Calculated properties

hexagonal lanthanum oxide in P-3m1, trigonal, hafnium-vacancy pair (HfLa–VO), charge -3, spin 1, on the O site with 4 La at a mean 2.39 Å, about Cs symmetry, nucleus: La with 7 O at 2.39 to 2.82 Å, 6.58 Å from the atom with the most spin by DD-PBE0 on HSE06 geometries (remark: hardly checked against measurements for such a metal; the ground state is unsure; the orbital term is left out, and may be large; the isotropic part lacks core polarization) => ¹³⁹La Fermi contact hyperfine coupling 6.66 MHz, b(¹³⁹La) (A∥ = a_iso + 2b) -0.28 MHz